Formula  Symmetry  System  Method  Remark  E_vac − E_F [eV]
Pt3Sn4  C2/m  (001) surface, 16.2 Å film  r²SCAN  -  4.53
monoclinic LaAgCu (100) surface  C2/m  8.1 Å thick layer  HSE06  -  2.60
AuAsTe  P-1  (010) surface, 10.7 Å film  MS-PBEl  -  4.12
SrNiSi2  -  (11-20)-cut slab, ~10 Å thick, indexed on the ordered crystal's axes  r2SCAN-L  -  3.31
YNiSiN  -  (100)-cut slab, thickness t ≈ 7 Å (ordered-cell indices), Fe substitution at the outermost Ni sites  LDA  -  3.60
monoclinic CoMnS3 (100) surface  P2_1/m  11.3 Å thick layer  WC  -  5.46
Fe8N  -  (101) film, about 8 Å thick, with Al for the outermost Fe  HSE06  doubtful  4.34
monoclinic ScAlGe (100) surface  C2/m  12.3 Å thick layer  PBEsol  -  3.56
rhombohedral Cr2Rh2C (10-11) surface  R-3m  7.0 Å thick layer  r²SCAN  doubtful  4.50
tetragonal LaZrAs (001) surface  P4/nmm  8.2 Å thick layer  mBEEF  -  2.39
Ta7Cr6  -  (10-11) film, about 8 Å thick, with W for the outermost Cr  WC  -  3.75
rhombohedral Ba2N (dibarium nitride)  R-3m  (10-11) face, 16.8 Å thick layer  PBEsol  -  2.09
TiNbCN  C2/m  (001) surface, 15.5 Å film  HSE06  -  3.00
orthorhombic Ti5Ni6Al (001) surface  Immm  6.0 Å thick layer  vdW-DF2  -  4.08
tetragonal VNi2Ga (100) surface  I4/mmm  7.8 Å thick layer  MGGAC  -  4.75
TaNiP  Pnma  (010) surface, 5.3 Å film  r²SCAN  -  4.57
tetragonal AgCuSb (100) surface  I4/mmm  8.3 Å thick layer  BEEF-vdW  -  4.54
tetragonal CaHf4Zn5 (110) surface  P4/mmm  7.0 Å thick layer  HSEsol  -  4.10
Ba2PtSi  Amm2  (010) surface, 5.0 Å film  HSE06  -  1.85
tetragonal ScHfZn2 (110) surface  P4/mmm  9.2 Å thick layer  r2SCAN+SOC  -  3.96
triclinic Ta10Nb3 (010) surface  P-1  5.4 Å thick layer  PBEsol  -  3.93
Ti6Al2O  P-3m1  (0001) surface, 18.5 Å film  r²SCAN  -  4.52
ZrRhCuIn  -  (110)-cut slab, t ≈ 9 Å, outermost Cu atoms replaced with Au  r²SCAN  -  4.13
AgSn4  P4/nbm  (101) surface, 6.6 Å film  LDA  -  4.38
orthorhombic Ru3Rh2CoAl6 (001) surface  Immm  18.8 Å thick layer  PBEsol  -  4.80
Ru3Co  P63/mmc  (0001) surface, 8.3 Å film  PBEsol  -  5.25
tetragonal Rh3Pt (100) surface  I4/mmm  5.7 Å thick layer  r2SCAN+D3(BJ)-ATM  -  5.14
RhSbS3  -  Ni_Rh defect in a sheet, 1/8 substitution  PBEsol  -  5.11
tetragonal Cr2Rh3Zn (110) surface  P4/mmm  8.5 Å thick layer  HSE06  doubtful  4.42
CaPd2Sn  -  (001) film, about 11 Å thick (on the ordered crystal's own axes), with Cd for the outermost Ca  N12  -  4.02
orthorhombic In2CrTeO8 (010) surface  Cmmm  3.4 Å thick layer  PBEsol  -  5.84
tetragonal Sc3Mo4 (100) surface  I4/mmm  4.8 Å thick layer  r²SCAN  -  3.36